{"compound": "TiMoS3Se", "space_group": "No. 156", "system": "-0.5% uniaxial strain along [11-20]", "method": "LDA", "remark": "doubtful", "electronic density of states near the Fermi level (within about 0.2 eV) [states/eV per atom]": 0.218}
{"compound": "PdCuCoSn", "space_group": "No. 25", "method": "PBEsol", "electronic density of states near the Fermi level (within about 0.2 eV) [states/eV per atom]": 0.920, "spin polarisation near the Fermi level [%]": -49.11, "highest spin magnetic moment among all atomic sites [Bohr magnetons]": 0.960}